First-principles data

DFT (LDA) run on CuNi2Ge2 (Pmma) (remark: doubtful: it includes the strain energy of another functional's geometry) finished: formation energy from the elements = -0.24 eV atom⁻¹
RPBE run on MAX-phase Ti2GaC (remark: doubtful: it includes the strain energy of another functional's geometry) finished: formation energy from the elements = -0.76 eV atom⁻¹
DFT-r2SCAN run on HfVO4 (P-421m), m/n superlattice, m = 2, n = 2 finished: formation energy from the elements = -3.21 eV atom⁻¹
DFT-PBE run on Ag2YInTe4 (P2221), m/n superlattice, m = 2, n = 2 finished: formation energy from the elements = -0.49 eV atom⁻¹
SevenNet-l3i5 (machine-learned potential) run on TaVC2 (P-6m2) finished: formation energy from the elements = -0.18 eV atom⁻¹
DFT-PBE run on Ta2Nb2AsP3 (Pm), m/n superlattice, m = 2, n = 2 finished: formation energy from the elements = -0.89 eV atom⁻¹
revPBE run on InGaAlAs3 (Pm), m/n superlattice, m = 1, n = 1 (remark: doubtful: it includes the strain energy of another functional's geometry) finished: formation energy from the elements = -0.34 eV atom⁻¹
DFT-r2SCAN run on Sb2Se2Te, two-dimensional (2D) nanosheet (remark: doubtful: it includes the strain energy of another functional's geometry) finished: formation energy from the elements = -0.21 eV atom⁻¹